Simulation summary

Compound; Case; Theory; Remark; E°_red (vs. SHE) [V]
aqueous half-reaction [Ni(NH₃)₂(H₂O)₄]³⁺ + e⁻ → [Ni(NH₃)₂(H₂O)₄]²⁺; -; ωB97M-V/SMD//B3LYP-D4 with no outer waters and a literature proton hydration energy; "this method missed its lab check; the method's mean absolute error on like measurements is 0.49 V"; 2.97
reduction [AsO₂(C₂O₄)(OH)]²⁻ + 2 H⁺ + 2 e⁻ = [AsO(C₂O₄)(OH)]²⁻ + H₂O in aqueous solution; ligand, in any protonation state: oxalate; ωB97M-V/C-PCM//B3LYP-D4 with no outer waters; the same calculation in ωB97M-V/SMD missed its lab check; 0.46
the aqueous half-reaction [Ni(NH3)(H2O)5]³⁺ + e⁻ ⇌ [Ni(NH3)(H2O)5]²⁺; -; ωB97M-V/SMD//B3LYP-D4 with no outer waters and a literature proton hydration energy; "this method missed its lab check; the method's mean absolute error on like measurements is 0.49 V"; 3.41
aqueous half-reaction [Fe(C₃H₄N₂)(H₂O)₅]³⁺ + e⁻ → [Fe(C₃H₄N₂)(H₂O)₅]²⁺; ligand, in any protonation state: pyrazole; ωB97M-V/C-PCM//B3LYP-D4 with no outer waters and a literature proton hydration energy; the same calculation in ωB97M-V/SMD missed its lab check; 2.34